Computed values

When Fe2Mg3O12Si3 (Ia-3d, No. 230) is calculated with r²SCAN+U, the electrons per atom (filled shells, Fe 3d) is 5.6, the band centre from the valence band top (filled shells, Fe 3d) is -5.56 eV, the electrons per atom (filled shells, Si 3p) is 0.9, the band centre from the valence band top (filled shells, Si 3p) is -4.49 eV, the electrons per atom (filled shells, O 2p) is 5.2 and the band centre from the valence band top (filled shells, O 2p) is -2.93 eV. We ran r²SCAN on CCeN4U4 (R-3m, No. 166) and found that its states at Fermi level with spin-orbit coupling is 1.06 per eV per atom.